InFeO3 [R32] by PBE => average electron effective mass 1.58 mₑ
ordered Sn0.5Si0.5C [P3m1] by PW91 => average electron effective mass 0.32 mₑ